Calculated properties

Crystal, Symmetry, System, Theory, Remark, Result
m-ZrO2, -, "tantalum–strontium defect pair (Ta_{Zr}–Sr_{Zr}), charge -2, spin 1/2, about C1 symmetry, nucleus: O with 1 Zr at 1.99 Å, 1 Ta at 2.00 Å and 1 Sr at 2.44 Å, 2.0 Å from the atom with the most spin", r2SCAN on HSE06 geometries, -, atomic spin population (Voronoi partitioning) 0.030 electrons
4H-SiC, P63mc, "interstitial Ir, 4H polytype, charge +2, spin 1/2, about Cs symmetry, nucleus: Si with 4 C at 1.76 to 2.04 Å and 1 Ir at 2.18 Å, 2.18 Å from the atom with the most spin", PBEsol on HSE06 geometries, this charge is never the stable one; sensitive to the k-mesh, atomic spin population (Voronoi partitioning) 0.035 electrons
monoclinic HfO2, "P2_1/c, no. 14", "indium–carbon defect pair (In_{Hf}–C_{O}), charge 0, spin 1/2, on the O site with 3 Hf at a mean 2.08 Å, about C1 symmetry, nucleus: O with 3 Hf at 2.13 to 2.18 Å and 1 In at 2.42 Å, 2.87 Å from the atom with the most spin", r2SCAN on HSE06 geometries, -, atomic spin population (Voronoi partitioning) 0.019 electrons
zinc blende GaAs, -, "vacancy–selenium defect pair (v_{Ga}–Se_{As}), charge 0, spin 1, about Cs symmetry, nucleus: Se with 3 Ga at 2.47 to 2.48 Å, part of the defect, 3.89 Å from the atom with the most spin", DD-PBE0 on HSE06 geometries, the ground state is unsure, atomic spin population (Voronoi partitioning) 0.019 electrons
wurtzite AlN, -, "zirconium–gallium defect pair (Zr_{Al}–Ga_{Al}), charge 0, spin 1/2, about Cs symmetry, nucleus: Al with 4 N at 1.85 to 1.90 Å, 3.21 Å from the atom with the most spin, mean of 2 alike", HSE06, -, atomic spin population (Voronoi partitioning) 0.007 electrons; l = 0 projected spin population in the atom's PAW sphere 0.002 electrons; l = 1 component of the spin population in the atom's PAW sphere 0.003 electrons; N_d↑ − N_d↓ in the atom's PAW sphere 0.001 electrons
ZrHfO4, "Pc, no. 7", "hydrogen–yttrium defect pair (H_{i}–Y_{Hf}), polar orthorhombic phase, Hf and Zr in alternate (001) planes, charge -1, spin 1/2, about C1 symmetry, nucleus: Zr with 7 O at 2.10 to 2.30 Å and 1 H at 2.57 Å, with the most spin", HSE06, this charge is never the stable one, atomic spin population (Voronoi partitioning) 0.338 electrons; l = 0 projected spin population in the atom's PAW sphere 0.033 electrons; l = 1 component of the spin population in the atom's PAW sphere 0.004 electrons; N_d↑ − N_d↓ in the atom's PAW sphere 0.259 electrons; atomic f spin population ρ_f (PAW sphere) 0.001 electrons
HfSiO4, "I4_1/amd, no. 141", "yttrium–titanium defect pair (Y_{Hf}–Ti_{Hf}), charge 0, spin 1/2, about C1 symmetry, nucleus: Ti with 8 O at 1.96 to 2.57 Å, part of the defect, 2.18 Å from the atom with the most spin", DD-PBE0 on HSE06 geometries, -, atomic spin population (Voronoi partitioning) -0.024 electrons
diamond cubic Si, -, "interstitial beryllium, charge +1, spin 1/2, about D3d symmetry, nucleus: Si with 4 Si at 2.35 to 2.36 Å, 3.56 Å from the atom with the most spin, mean of 6 alike", DD-PBE0 on HSE06 geometries, -, atomic spin population (Voronoi partitioning) 0.021 electrons
Ge-I, -, "substitutional manganese, at the measured lattice, charge -2, spin 5/2, about Td symmetry, nucleus: Mn with 4 Ge at 2.45 to 2.46 Å, part of the defect and with the most spin", r2SCAN on HSE06 geometries, -, atomic spin population (Voronoi partitioning) 4.438 electrons
wurtzite GaN, P63mc, "As on N's site next to Mn on Ga's site, charge +1, spin 3/2, about Cs symmetry, nucleus: Mn with 3 N at 1.89 to 1.90 Å and 1 As at 2.28 Å, part of the defect and with the most spin", r2SCAN on HSE06 geometries, -, atomic spin population (Voronoi partitioning) 2.971 electrons